Simulation summary

amorphous In-Ga-Zn-O (In:Ga:Zn = 2:1:3), H atom (neighbours In at 1.97 Å (which has 5 O), In at 1.97 Å (5 O); nearest O at 2.57 and 2.58 Å) at an O vacancy holding one H (charge -1; as H on metal; the missing O was bonded to 3 In and 1 Zn; nearest metals In at 2.0 Å, In at 2.1 Å, Zn at 2.4 Å, Zn at 3.2 Å and Zn at 3.2 Å)
functional: LAK on r2SCAN geometries
remark: such values missed their lab check, which had only other elements; a learned potential made the glass; it may ionize in a larger cell; metals trap two of the electrons, and in HSE06 such forms are almost never as stable as charge +1; includes a lasting rearrangement of the glass
²H quadrupolar coupling constant (C_Q): 0.056 MHz
quadrupolar asymmetry: 0.15

amorphous In-Ga-Zn oxide (In:Ga:Zn = 1:3:6), H atom (of a hydroxyl; nearest O at 0.981 and 1.69 Å; its O has Ga at 1.96 Å (which has 5 O), Zn at 2.11 Å (5 O)) at interstitial H (charge -1; as a hydroxyl; nearest metals Ga at 2.5 Å, Zn at 2.7 Å, Ga at 2.8 Å, Zn at 2.9 Å and In at 2.9 Å)
functional: HSE06 on r2SCAN geometries
remark: such values missed their lab check, which had only other elements; a learned potential made the glass; metals trap two of the electrons, and in HSE06 such forms are almost never as stable as charge +1; includes a lasting rearrangement of the glass
²H quadrupolar coupling constant (C_Q): 0.238 MHz
quadrupolar asymmetry: 0.04

amorphous In-Ga-Zn-O (In:Ga:Zn = 2:1:1), H atom (neighbours In at 1.87 Å (which has 5 O), In at 1.94 Å (4 O); nearest O at 2.62 and 2.74 Å) at an O vacancy with one H 2.2 Å away (charge -1; as H on metal; the missing O was bonded to 1 In and 2 Ga; the metals nearest to the vacant site are Ga at 1.0 Å, Ga at 1.8 Å, In at 2.7 Å, In at 3.0 Å and Zn at 3.4 Å)
functional: HSE06 on r2SCAN geometries
remark: such values missed their lab check, which had only other elements; a learned potential made the glass; metals trap two of the electrons, and in HSE06 such forms are almost never as stable as charge +1
²H quadrupolar coupling constant (C_Q): 0.063 MHz
quadrupolar asymmetry: 0.15

amorphous In-Ga-Zn-O (In:Ga:Zn = 5:1:6), H atom (of a hydroxyl; nearest O at 0.983 and 1.79 Å; its O has In at 2.06 Å (which has 6 O), In at 2.42 Å (5 O)) at interstitial H (charge +1; as a hydroxyl; nearest metals Ga at 2.4 Å, In at 2.6 Å, Zn at 2.9 Å, In at 3.1 Å and In at 3.2 Å)
functional: LAK on r2SCAN geometries
remark: such values missed their lab check, which had only other elements; a learned potential made the glass
²H quadrupolar coupling constant (C_Q): 0.234 MHz
quadrupolar asymmetry: 0.08

amorphous In-Ga-Zn-O (In:Ga:Zn = 2:1:2), H atom (of a hydroxyl; nearest O at 0.998 and 1.61 Å; its O has Zn at 2.07 Å (which has 4 O), In at 2.13 Å (6 O), In at 2.19 Å (5 O)) at interstitial H (charge +1; as a hydroxyl; nearest metals Zn at 2.4 Å, Zn at 2.4 Å, In at 2.5 Å, In at 2.6 Å and Ga at 2.7 Å)
functional: HSE06 on r2SCAN geometries
remark: such values missed their lab check, which had only other elements; a learned potential made the glass
²H quadrupolar coupling constant (C_Q): 0.192 MHz
quadrupolar asymmetry: 0.05

amorphous Ga-Zn oxide (Ga:Zn = 5:1), H atom (of a hydroxyl; nearest O at 0.994 and 1.62 Å; its O has Ga at 1.87 Å (which has 5 O), Ga at 1.94 Å (5 O)) at interstitial H (charge +1; as a hydroxyl; nearest metals Ga at 2.4 Å, Ga at 2.4 Å, Ga at 2.6 Å, Zn at 2.7 Å and Zn at 3.1 Å)
functional: LAK on r2SCAN geometries
remark: such values missed their lab check, which had only other elements; a learned potential made the glass
²H quadrupolar coupling constant (C_Q): 0.198 MHz
quadrupolar asymmetry: 0.17

amorphous InGaZnO4 with a low mass density of 5.24 g cm⁻³, H atom (neighbours Zn at 1.60 Å (which has 3 O); nearest O at 2.89 and 2.90 Å) at an O vacancy with one H 2.8 Å away (charge -1; as H on metal; the missing O was bonded to 2 Ga and 2 Zn; the metals nearest to the vacant site are Ga at 1.5 Å, Ga at 1.6 Å, Zn at 2.5 Å, Zn at 2.8 Å and Ga at 3.6 Å)
functional: DFT (r2SCAN)
remark: such values missed their lab check, which had only other elements; a learned potential made the glass; metals trap two of the electrons, and in HSE06 such forms are almost never as stable as charge +1
²H quadrupolar coupling constant (C_Q): 0.060 MHz
quadrupolar asymmetry: 0.05

a-InGaO (In:Ga = 1:1), H atom (neighbours In at 1.73 Å (which has 4 O); nearest O at 2.60 and 2.72 Å) at an O vacancy holding two H (charge 0; as two H on metals; the missing O was bonded to 2 In and 1 Ga; nearest metals Ga at 1.7 Å, In at 2.2 Å, In at 2.2 Å, In at 3.6 Å and Ga at 3.7 Å)
functional: HSE06 on r2SCAN geometries
remark: such values missed their lab check, which had only other elements; a learned potential made the glass
²H quadrupolar coupling constant (C_Q): 0.060 MHz
quadrupolar asymmetry: 0.14

amorphous In-Ga-Zn-O (In:Ga:Zn = 1:4:1), H atom (neighbours Zn at 1.64 Å (which has 3 O), Ga at 1.83 Å (5 O); nearest O at 2.48 and 2.50 Å) at interstitial H (charge -1; as H on metal; nearest metals Zn at 1.6 Å, Ga at 1.8 Å, Ga at 2.4 Å, Ga at 2.8 Å and Ga at 2.9 Å)
functional: DFT (r2SCAN)
remark: such values missed their lab check, which had only other elements; a learned potential made the glass; usually not the lowest form at this charge; includes a lasting rearrangement of the glass
²H quadrupolar coupling constant (C_Q): 0.047 MHz
quadrupolar asymmetry: 0.68

a-GaZnO (Ga:Zn = 2:1), H atom (neighbours Ga at 1.55 Å (which has 3 O); nearest O at 2.37 and 2.57 Å) at interstitial H (charge -1; as H on metal; nearest metals Ga at 1.5 Å, Ga at 2.5 Å, Ga at 2.8 Å, Ga at 3.0 Å and Ga at 3.1 Å)
functional: HSE06 on r2SCAN geometries
remark: such values missed their lab check, which had only other elements; a learned potential made the glass; usually not the lowest form at this charge
²H quadrupolar coupling constant (C_Q): 0.081 MHz
quadrupolar asymmetry: 0.05

amorphous In-Ga-Zn-O (In:Ga:Zn = 1:3:2), H atom (neighbours Ga at 1.55 Å (which has 3 O); nearest O at 2.32 and 2.51 Å) at interstitial H (charge -1; as H on metal; nearest metals Ga at 1.6 Å, Zn at 2.3 Å, Zn at 2.4 Å, Ga at 2.7 Å and Zn at 3.1 Å)
functional: HSE06 on r2SCAN geometries
remark: such values missed their lab check, which had only other elements; a learned potential made the glass; usually not the lowest form at this charge
²H quadrupolar coupling constant (C_Q): 0.077 MHz
quadrupolar asymmetry: 0.03

a-InZnO (In:Zn = 1:2), H atom (neighbours Zn at 1.61 Å (which has 3 O), Zn at 1.79 Å (4 O); nearest O at 2.53 and 2.61 Å) at interstitial H (charge -1; as H on metal; nearest metals Zn at 1.6 Å, Zn at 1.8 Å, Zn at 2.5 Å, In at 2.9 Å and Zn at 3.3 Å)
functional: DFT (r2SCAN)
remark: such values missed their lab check, which had only other elements; a learned potential made the glass; usually not the lowest form at this charge
²H quadrupolar coupling constant (C_Q): 0.073 MHz
quadrupolar asymmetry: 0.15

amorphous In-Zn oxide (In:Zn = 1:3), H atom (of a hydroxyl; nearest O at 1.005 and 1.64 Å; its O has Zn at 2.04 Å (which has 4 O), Zn at 2.07 Å (4 O), In at 2.31 Å (6 O)) at interstitial H (charge +1; as a hydroxyl; nearest metals Zn at 2.2 Å, Zn at 2.5 Å, In at 2.7 Å, In at 2.8 Å and Zn at 2.8 Å)
functional: LAK on r2SCAN geometries
remark: such values missed their lab check, which had only other elements; a learned potential made the glass
²H quadrupolar coupling constant (C_Q): 0.181 MHz
quadrupolar asymmetry: 0.04

a-InGaO (In:Ga = 1:5), H atom (of a hydroxyl; nearest O at 0.974 and 2.08 Å; its O has Ga at 1.94 Å (which has 5 O), Ga at 2.02 Å (5 O)) at interstitial H (charge +1; as a hydroxyl; nearest metals Ga at 2.4 Å, Ga at 2.5 Å, Ga at 2.9 Å, In at 3.0 Å and Ga at 3.1 Å)
functional: LAK on r2SCAN geometries
remark: such values missed their lab check, which had only other elements; a learned potential made the glass; includes a lasting rearrangement of the glass
²H quadrupolar coupling constant (C_Q): 0.273 MHz
quadrupolar asymmetry: 0.06